Calculated properties

Within r²SCAN+rVV10, rhombohedral InDyBa<sub>3</sub>S<sub>6</sub> (R-3c) is found to have an effective mass of electrons of 0.71 m₀.
Within r2SCAN, orthorhombic Pt<sub>3</sub>PdGe<sub>2</sub> (Pmc2<sub>1</sub>) is found to have an ε<sub>2</sub>^inter(0.5 eV) of 30, an ε<sub>2</sub>^inter(0.75 eV) of 25, an ε<sub>2</sub>^inter(1 eV) of 34, an ε<sub>2</sub>^inter(1.25 eV) of 30, an ε<sub>2</sub>^inter(1.5 eV) of 29 and an ε<sub>2</sub>^inter(2 eV) of 22.
Within r²SCAN+rVV10, triclinic C<sub>4</sub>H<sub>3</sub>Br<sub>3</sub>N<sub>2</sub> (P-1) is found to have a theoretical direct band gap of 3.51 eV.
orthorhombic AuNb<sub>5</sub>Ta<sub>6</sub> (Immm) was studied in r2SCAN, where its volume-normalized absorption cross section of a small nanosphere in water (400–700 nm) equals 14 μm²/μm³ and its volume-normalized absorption cross section of a small nanosphere in water (700–1350 nm) equals 3.2 μm²/μm³.
Rb2MoF7 (Pmn21) was studied in r²SCAN+U shifted to the HSE06 gap, where its n<sub>∞</sub> equals 1.53, its clamped-ion dielectric permittivity ε(∞) equals 2.34, its optical constant n at 589 nm equals 1.55, its zero-frequency electronic birefringence Δn(0) equals 0.030, its double refraction for 589 nm light equals 0.028 and its lowest photon energy with direct absorption coefficient α<sub>dir</sub> ≥ 1 μm⁻¹ equals 5.21 eV.
tetragonal NiTl<sub>2</sub>Cl<sub>5</sub> (P4/mmm) was studied in HSE06, where its magnitude of the largest Ni magnetic moment within atomic spheres equals 1.01 μB.
The 155Gd Mössbauer spectrum of CsCl-type CdGd (Pm-3m) was studied in r2SCAN, where its δ(Gd) relative to the SmPd<sub>3</sub> source equals 0.33 mm/s and its Mössbauer quadrupole coupling of gadolinium equals 0.00 mm/s.
Within r2SCAN, SrCaAuAl (Amm2) is found to have an Au 5d electron count per atom (filled states) of 9.8, a normalized first moment of the occupied Au 5d projected density of states about E<sub>F</sub> of -5.00 eV, an Al 3p electron count per atom (filled states) of 3.0 and a normalized first moment of the occupied Al 3p projected density of states about E<sub>F</sub> of -1.82 eV.